Simulation summary

Task: estimate the optB88-vdW result for the (101) V₃Mo₂Ru surface (P4/mmm, no. 123) (11.4 Å film).
Answer: WF 4.05 eV

Task: estimate the DFT-PBEsol result for the Sr_{Eu} defect in EuLaI₄ (C2/c, no. 15) (1 in 4).
Answer: length of lattice vector a 10.06 Å, lattice parameter b 14.52 Å, c lattice constant 7.449 Å, average distance from the dopant site to its 8 nearest neighbors 3.375 Å and volumetric strain based on volume per atom 0.641 %

Task: estimate the rVV10 result for MoReS₄ (Pm, no. 6).
Answer: bulk elastic modulus 55 GPa

Q: What does BEEF-vdW give for N substituting for O (site 2 of 8) in Hf3ZrO8 (Pm) (1 in 16) (remark: doubtful: it includes the strain energy of another functional's geometry)?
A: The substitution energy is 5.10 eV.